| crystal | case | method | minimum C–W separation [Å] | Bader charge of the C solute [e] | normal expansion relative to the clean grain boundary [Å] |
|---|---|---|---|---|---|
| bcc W Σ3(110) twist GB with C solute | at interstitial sites, 2.35 atoms nm⁻² of solute | r2SCAN | 2.04 | -1.73 | 0.10 |